DFT results

| Compound | System | Functional | Remark | Energy of the conduction band minimum relative to the (+2/0) transition level, between each charge state's most favourable site [eV] |
|---|---|---|---|---|
| an O vacancy in amorphous InGaZnO4 (cooled at 3 K/ps) | 168-atom sample no. 5 | HSE06 hybrid DFT | a learned potential made the glass; not checked against measurements; the RPA puts such levels lower in energy | -0.21 |